When CsCu2BiCl6 [R-3] (at 1 GPa) is calculated with r²SCAN, the a is 6.796 Å, the unit-cell parameter c is 23.67 Å, the density is 3.587 g/cm³, the ⟨dNN⟩ is 2.376 Å, the shortest Cu–neighbor distance in the first coordination shell is 2.209 Å and the maximum first-shell Cu–neighbour separation r_max is 2.209 Å.

We ran LDA on Ba4SbAs [P4/mmm] (on the lattice of Sr4SbAs) and found that its density of electronic states g(E) within roughly 0.2 eV on either side of the Fermi level is 0.740 states/eV per atom.

We ran rVV10 on trigonal CrGa2O4 [#164] and found that its density of electronic states g(E) within roughly 0.2 eV on either side of the Fermi level is 0.332 states/eV per atom, its DOS spin polarization near EF is 63.51 % and its max. atomic spin moment ms is 2.898 Bohr magnetons.

When rhombohedral S6Se2Sn3Ti [#166] is calculated with PET-MAD-S 1.6 (machine-learned potential), the volume per atom is 23.7 Å³/atom.

When rhombohedral CdS3Se2Zn4 [#160] is calculated with DSH, the calculated energy gap is 2.81 eV.

When tetragonal Al2LaY [#123] is calculated with GGA-PBEsol (remark: doubtful), the avg. Fermi velocity vF is 4.301 10⁵ m/s.

When AlAg2InO4 [P-3m1] is calculated with HSE, the calculated energy gap is 2.08 eV.

When orthorhombic CuO2Sr [#63] (at a pressure of 7.5 GPa) is calculated with HSE, the density of electronic states g(E) within roughly 0.2 eV on either side of the Fermi level is 0.126 states/eV per atom.

We ran GGA-PBEsol on ZnSiN2 [R-3m] and found that its formation energy per atom is -0.52 eV per atom.

When tetragonal H5InK2 [#123] is calculated with SevenNet-0 (machine-learned potential), the polycrystalline shear modulus in the Voigt-Reuss-Hill approximation is 9.94 GPa, the Hill-averaged Young's modulus is 24.92 GPa, the elastic stiffness c11 is 33.69 GPa, the elastic stiffness c12 is 4.03 GPa, the elastic stiffness c13 is 8.79 GPa and the elastic stiffness c33 is 43.64 GPa.

We ran GGA-PBEsol on AuInGa2 [P4/mmm] and found that its bulk modulus B0 is 64 GPa.

We ran GGA-PBEsol on orthorhombic CN2Si [#31] and found that its formation energy per atom is -0.11 eV per atom.

We ran LDA on rhombohedral CdSe4TeZn4 [#160] and found that its volume per atom is 23.9 Å³/atom.

We ran HSE on Hg2Zn4S3Se3 [P3m1] (-1% uniaxial strain along [0001]) (remark: without LO-TO splitting) and found that its top zone-centre optical mode is 331 cm-1.

We ran r²SCAN on W2NbSi6 [Fmmm] and found that its density of electronic states g(E) within roughly 0.2 eV on either side of the Fermi level is 0.256 states/eV per atom.

We ran r²SCAN on BaSrCuO2Se [I4/mmm] (+1.5% biaxial strain in the (001) plane, other dimensions held) and found that its density of electronic states g(E) within roughly 0.4 eV on either side of the Fermi level is 0.353 states/eV per atom, its elastic strain energy is 5.816 meV atom⁻¹ and its mean in-plane stress (negative in compression) is 3.027 GPa.

We ran r²SCAN on monoclinic HgPb5Se6 [#12] and found that its volume per atom is 28.5 Å³/atom.

When tetragonal In2NiPdTi2Zn2 [#115] (using the Zr2PdNiZn2In2 cell parameters) is calculated with r²SCAN, the lowest q = 0 optical phonon frequency ν_opt (minus sign if imaginary) is -34.06 cm-1.

When rhombohedral Al4CuSi [#166] is calculated with SCAN, the density of electronic states g(E) within roughly 0.2 eV on either side of the Fermi level is 0.289 states/eV per atom.

We ran HSE on orthorhombic Ge2LaMnNi [#22] and found that its calculated energy gap is 0.00 eV.

When hexagonal CaCuNiSi [#187] is calculated with GGA-PBEsol (remark: without LO-TO splitting), the top zone-centre optical mode is 370 cm-1.

When orthorhombic CuMo2Rh [#47] (using the Mo2RhPt cell parameters) is calculated with HISS, the calculated energy gap is 0.00 eV.

We ran MACE-MPA-0 (machine-learned potential) on tetragonal AlNi6Zr [#123] (+3% equibiaxial strain in (110), other strain components zero) and found that its lowest q = 0 optical phonon frequency ν_opt (minus sign if imaginary) is 115.1 cm-1.

When tetragonal CuGaMg [#107] is calculated with SCAN+rVV10, the volume per atom is 15.2 Å³/atom.